compound; space group; case; method; isomer shift of ⁵⁷Fe [mm/s]
LiFeP (lithium iron phosphide); P4/nmm, No. 129; element: Fe; r2SCAN+rVV10, calibrated; 0.24